Calculated properties

DSH gives Cd₃Mg₂S₄Se in No. 160 (-1.5% biaxial strain in the (10-10) plane) a calculated band gap of 2.7 eV.
DFT-HSE06 predicts that Al₃AsP₂ in No. 156 (at 2 GPa) has a calculated band gap of 2.0 eV.
WC predicts that BeCd₂Te₃ in No. 156 has a calculated band gap of 0.9 eV.
r2SCAN+D3(BJ) gives H₄SY₂ in No. 166 a calculated band gap of 1.5 eV.
PBEsol+D3(BJ) gives Ba4CaSe5 in R-3m (+3.38% shear strain between [0001] and [1-100]) a calculated band gap of 1.7 eV.
DFT-PBEsol predicts that BaCaS2 in R-3m has a calculated band gap of 1.9 eV.
DFT-HSE06 gives LiCuGa2Se2S2 in C2 a calculated band gap of 2.5 eV.
DFT-r2SCAN gives Ti5MoCN5 in P3m1 a calculated band gap of 0.0 eV.
DFT-HSE06 gives B₃InN₄ in No. 8 (+0.5% biaxial strain in the (001) plane) a calculated band gap of 2.0 eV.
DFT-r2SCAN gives Ca₅NbO₆ in No. 12 (+1.2% uniaxial strain along [100]) a calculated band gap of 0.0 eV.
DFT-HSE06 gives NbMo2Si6 in C222 a calculated band gap of 0.0 eV.
LAK predicts that N₂O₂Pt in No. 166 (+4.5% biaxial strain in the (0001) plane, other dimensions held) has a calculated band gap of 1.5 eV.
DFT-HSE06 predicts that Cs₂I₄InNa in No. 10 (+1% biaxial strain in the (001) plane) has a calculated band gap of 3.4 eV.
DFT-HSE06 predicts that Al₂NP in No. 156 has a calculated band gap of 0.3 eV.
DFT-HSE06 gives CaCdClIO₂Pb in No. 8 a calculated band gap of 3.9 eV.
HSE06+D3 predicts that BeBr₄Zn in No. 23 has a calculated band gap of 5.4 eV.